Calculated properties

the gas-phase abstraction SiH(N(CH3)2)3 + Br → Si(N(CH3)2)3 + HBr | collision-limit rate theory on r²SCAN-D4//ωB97X-D3(BJ) (remark: no saddle was found, and the real rate may be far lower) | upper bound on log10(k_∞/cm³ molecule⁻¹ s⁻¹) at 100 °C -9.5 | upper bound on log10(k_∞/cm³ molecule⁻¹ s⁻¹) at 200 °C -9.5 | upper bound on log10(k_∞/cm³ molecule⁻¹ s⁻¹) at 300 °C -9.4 | upper bound on log10(k_∞/cm³ molecule⁻¹ s⁻¹) at 400 °C -9.4